compound	symmetry	system	functional	remark	result
O interstitial in low-density amorphous InGaZnO4 (4.75 g/cm³)	-	peroxide site, bond lengths at q = 0: O–In 2.17 and 2.25 Å on one end, O–Zn 2.09 Å and O–In 2.16 Å on the other, E_F = E_C, μ_O = ½E(O2)	HSE06	a learned potential made the glass; not checked against measurements, and a related check on crystals missed; one site in one model	formation energy (charge 0) 0.46 eV
glassy Na2Si2O5	-	reaction Na-O + H2O → Na-OH + H-O of one molecule with one Na-O bond, one representative site: d(Na–O) = 2.33 Å, attacked Na neighbors 5 O, leaving O neighbors 1 Si + 3 Na, ∠Na–O–X = 94°, 101°, 113° from this bond	r2SCAN+rVV10	barely checked against measurements; a learned potential made the glass; other bonds change too; probably about 0.2 eV too low, to judge by coupled cluster on molecules; the search is unsure in glasses with a metal; the attacked bond doesn't fully break	transition-state energy (relative to the free gas and the empty glass) 0.51 eV; activation barrier (from the molecule's lowest state beside the bond) 1.39 eV
neutral Ga atom interacting with a neutral Cs atom in vacuum	-	lowest electronic state found, relative to the separated-atom limit	scalar-relativistic r2SCAN	not checked against measurements	interaction energy (0.7 Å apart) 807.9 eV; interaction energy (0.8 Å apart) 489.3 eV; interaction energy (0.9 Å apart) 300.2 eV; interaction energy (1 Å apart) 190.3 eV; interaction energy (1.1 Å apart) 125.2 eV; interaction energy (1.2 Å apart) 84.72 eV
monoclinic hafnium(IV) oxide	-	O-site vacancy, charge -1, spin 1/2, on the O site with 4 Hf at a mean 2.20 Å, about C1 symmetry, nucleus: O with 4 Hf at 2.12 to 2.24 Å, 3.91 Å from the atom with the most spin	PBEsol on HSE06 geometries	-	isotropic ¹⁷O hyperfine coupling a -2.10 MHz; axial ¹⁷O hyperfine coupling b (A∥ = a + 2b) -3.76 MHz; quadrupole coupling eQVzz/h of ¹⁷O -1.38 MHz; net spin on the atom (in its Voronoi cell) 0.054 electrons
YAl3N4	Cm, #8	Ru-for-Al substitution, ordered alloy, Wyckoff position 2a, neighbors: 4 N, mean distance 1.95 Å, optimal growth conditions for incorporation on this site, element-referenced chemical potentials Ru: 0 eV, Al: -2.23 eV	r2SCAN with HSE06 band edges	the host itself is unstable; the chemical potentials are unsure; an unsure finite-size correction; not checked against measurements	formation energy with Fermi level at valence band top (charge +3) -0.47 eV
C14 Laves phase CsNa2	-	after r2SCAN structural relaxation	HSE06	-	mean Fermi velocity 6.12 ×10⁵ m/s
Co(CH3CH(CH2)NC(CH3)NCH(CH3)CH3) adsorbed on Co(0001)	-	-	r2SCAN+rVV10//rev-vdW-DF2	the same calculation in rev-vdW-DF2 missed its lab check; its magnetic state may differ from rev-vdW-DF2's	formation energy (against Co(s), CH4(g), NH3(g) and H2(g)) 7.29 eV
gaseous PtF6⁺	-	quartet, cation of: platinum hexafluoride	ωB97X-D3(BJ)	-	zero-point energy 0.417 eV; lowest harmonic wavenumber 165 cm-1; highest harmonic wavenumber 782 cm-1
metathesis reaction PtCl2(CO)2 + Al(CH3)3 → Pt(CH3)Cl(CO)2 + Al(CH3)2Cl in the gas phase	-	-	ωB97M-V//ωB97X-D3(BJ)	not checked against measurements	activation enthalpy at 298 K (from separated reactants, singlet path) -4.5 kJ/mol
N in place of one Rh atom in the top plane of the Rh(111) surface	-	N relaxes off the site	RPBE on rescaled rev-vdW-DF2 geometries	the same calculation in rev-vdW-DF2 missed its lab check on pure metals; metastable, as the impurity lies lower away from the site	substitution energy (N taken from gaseous NH3 minus 3/2 H2, Rh returned to solid Rh) 2.23 eV; segregation energy (from the like site 4.3 Å deep, negative if this site is favored) -1.65 eV
rutile-type TiO2 with 2 V on the Ti sublattice and 2 N on the O sublattice per 8-formula-unit cell	-	lowest-energy configuration found, relaxed to zero stress, space group P1, ideal rutile axes with a ≤ b, single domain at 0 K and constant strain	r2SCAN+rVV10 with PBEsol's Born charges and ε∞	this method missed its lab check; the cell is polar, so this may be a frozen ferroelectric's response; undoped rutile TiO2 comes out much too soft	lowest principal static permittivity 72.0; middle principal static permittivity 82.7; highest principal static permittivity 109
wurtzite ZnO	P63mc	In on Zn's site next to Sn on Zn's site, charge +1, atom: In with 4 O at 2.07 to 2.12 Å, part of the defect	PBEsol ΔSCF on r2SCAN geometries	such values missed their lab check, which had only other elements; less sure, as charge may have moved towards the hole	core-level In 3d binding-energy shift (relative to In on Zn's site at charge +1) -0.28 eV
clean NiSi(010) surface (indexed in Pnma with b as the shortest axis)	-	O atom (bonded to H and C, and to Ni of the surface) of intact adsorbed EtCOOH, surface concentration Γ = 0.89 nm⁻²	r2SCAN ΔSCF on r2SCAN+rVV10 geometries	not checked against measurements; the thin slab distorts; the surface is metastable, as it has a lower form; at best metastable, as a reacted form is lower; a bond of the surface opens	core-level O 1s binding-energy shift (relative to O bonded to H and C in gaseous EtCOOH, after adding the adsorbate-free surface's work function) -2.95 eV; initial-state part of the O 1s shift (relative to O bonded to H and C in gaseous EtCOOH, after adding the adsorbate-free surface's work function) 0.47 eV; final-state (screening) part of the O 1s shift (relative to O bonded to H and C in gaseous EtCOOH, after adding the adsorbate-free surface's work function) -3.42 eV
InGaZnO4 (space group R3m) doped with 3.1×10²¹ cm⁻³ Ti on 25% of the Zn sites	-	layered Ga/Zn ordering, periodically repeated neutral impurities, r2SCAN lattice of the pure host crystal, spin-orbit coupling not included	HSE06 on r2SCAN geometries	not checked against measurements; dopant states pin the Fermi level, so the carrier count is an estimate; the valence band edge is ill-defined	shift on doping of the fourth-lowest level into which the valence band edge splits (majority spin) -0.345 eV; spectral weight of the fourth-lowest level into which the valence band edge splits (majority spin) 26 %; shift on doping of the fifth-lowest level into which the valence band edge splits (majority spin) 6.581 eV; spectral weight of the fifth-lowest level into which the valence band edge splits (majority spin) 15 %
free-standing (01-11) film of 6 cation layers cut from hexagonal (P-3m1) La2O3	-	Miller indices referred to a 3.9 × 3.9 × 6.1 Å cell, 2×1 surface cell, 5 H2O adsorbed per 55 Å² cell on each surface	r2SCAN+rVV10	not checked against measurements; sensitive to the arrangement of H; the k-mesh can miss a band edge	electron affinity (from the bulk band edge, mean of both faces) 1.63 eV
amorphous SiO2 film surface with an areal OH density of 4.1/nm²	-	reaction MoOF4 → MoOF3* + F* at a full inhibitor layer of acetic acid (bound by AcOH + OH* → C2H3O2* + H2O; 3.4 per nm²), slab cell with a surface area of 1.45 nm²	ωB97M-V//r2SCAN+rVV10	not checked against measurements; one patch of a glass that a learned potential made; the slab has a lower form	transition-state energy (relative to the separated reactants) 0.52 eV; activation barrier (from the adsorbed state) 1.62 eV; shift of the transition-state energy by the inhibitor (inhibited less uninhibited surface, each at its best site) 0.75 eV; reaction energy (from the separated reactants to the adsorbed products) 0.41 eV